Simulation summary

[DFT (PBEsol)] MoNi in P4/mmm (remark: doubtful: it includes the strain energy of another functional's geometry): enthalpy of formation = 0.10 eV atom⁻¹
[PBE+U] LiMnVF6 in P321: enthalpy of formation = -3.16 eV atom⁻¹
[LAK] TiBiO3 in Pm-3m (remark: doubtful: it includes the strain energy of another functional's geometry): enthalpy of formation = -2.16 eV atom⁻¹
[PBE+D3(BJ)] Sr2CoO2Br2 in I4/mmm: enthalpy of formation = -2.09 eV atom⁻¹
[rev-vdW-DF2] RhCo7 in Fmmm (remark: doubtful: it includes the strain energy of another functional's geometry): enthalpy of formation = 0.05 eV atom⁻¹
[PET-OMAD-S (machine-learned potential)] Ag6ZnSn in Pmm2: enthalpy of formation = -0.03 eV atom⁻¹
[DFT (PBEsol)] HgPbSe2 in P3m1: enthalpy of formation = -0.22 eV atom⁻¹
[DFT (PBEsol)] Ga5AlN6 in Cm: enthalpy of formation = -0.77 eV atom⁻¹
[r2SCAN+rVV10] argentic fluoride in P21/c (remark: doubtful: it includes the strain energy of another functional's geometry): enthalpy of formation = -1.32 eV atom⁻¹ [experiment: AgF2 (distorted rutile type): formation enthalpy -365 kJ/mol]
[RPBE] Cd4Zn4Te7Se in P3m1 (remark: doubtful: it includes the strain energy of another functional's geometry): enthalpy of formation = -0.37 eV atom⁻¹
[PBE+D3] moissanite-6H (carborundum), P63mc starting geometry (remark: doubtful: it includes the strain energy of another functional's geometry): enthalpy of formation = -0.37 eV atom⁻¹ [experiment: formation enthalpy -63.5 kJ/mol (6H)]
[DFT (r2SCAN)] Zn3BiPAs2 in P-6m2: enthalpy of formation = 0.10 eV atom⁻¹
[DFT (PBE)] NaH6TeO6F in R3: enthalpy of formation = -1.19 eV atom⁻¹
[PW91] LaIn3 in Pm-3m: enthalpy of formation = -0.49 eV atom⁻¹ [experiment: formation enthalpy -209 kJ/mol, or -0.542 eV/atom (AuCu3 type, 298 K, calorimetry)]
[SevenNet-l3i5 (machine-learned potential)] CdZn5STe5 in P3m1: enthalpy of formation = -0.48 eV atom⁻¹
[vdW-DF2] W2Ti2SeTe7 in P3m1 (remark: doubtful: it includes the strain energy of another functional's geometry): enthalpy of formation = -0.16 eV atom⁻¹
[DFT (PBEsol)] CuAg2BN2 in I4/mmm: enthalpy of formation = 0.65 eV atom⁻¹
[PBE+D3(BJ)] In2Ga3AuAs6 in P3m1 (remark: doubtful: it includes the strain energy of another functional's geometry): enthalpy of formation = -0.10 eV atom⁻¹
[revPBE] NaSnNbBiO6 in F-43m (remark: doubtful: it includes the strain energy of another functional's geometry): enthalpy of formation = -1.46 eV atom⁻¹
[PET-MAD-S 1.6 (machine-learned potential)] trigonal trimagnesium dibismuthide: enthalpy of formation = -0.32 eV atom⁻¹ [experiment: formation enthalpy -126.8 kJ/mol]
[PET-OMat-S (machine-learned potential)] A15 triniobium germanide: enthalpy of formation = -0.29 eV atom⁻¹
[rSCAN] ZrHf3O8 in C222 (remark: doubtful: it includes the strain energy of another functional's geometry): enthalpy of formation = -3.77 eV atom⁻¹
[PBE+D3(BJ)] VReS2Te2 in P-6m2: enthalpy of formation = -0.44 eV atom⁻¹
[DFT (PBEsol)] CdSbAlS4 in I-4: enthalpy of formation = -0.51 eV atom⁻¹